Q: What does r2SCAN molecular dynamics give for the recoil ejection of F from the surface of amorphous HfO2 with 6.7 OH per nm², then modified (added HF: 0.8 per nm²) (kick along the outward normal to the F atom, which has 1 F-Hf bond to the surface and lies 0.48 Å below the highest atom, 1.19 nm² cell at 0 K, one trajectory after a recoil of 8.904 eV) (remark: the fragment may still share charge with the slab where its flight was stopped; a learned potential made the glass)?
A: The restoring force on F at 48.78 fs is 0.71 eV/Å and the restoring force on F at 57.78 fs is 0.43 eV/Å.